Simulation summary

Compound & Case & Theory & Remark & Mean ICOHP of the intact back bonds to Mg before the modification (surface O bonded to 1 H of the added atoms) [eV] & Mean ICOHP of the intact back bonds to Mg after the modification (surface O bonded to 1 H of the added atoms) [eV] \\
\hline
fluorinated MgO(111), with 13.1 bridging F per nm², after adsorbing 6.6 HF per nm² & 0.92 nm² cell & r²SCAN+rVV10 & a rebuilt layer, which a real surface needn't reach; from a provisional projection & -1.36 & -1.21 \\